DFT results

RhPt₃Sb₈ (rhodium platinum antimonide) (R-3, no. 148) by PET-OMat-S (machine-learned potential) -> volume 23 Å^3/atom
Sn₂HgS₃ (tin mercury sulfide) (I4/mmm, no. 139) by r2SCAN -> volume 23 Å^3/atom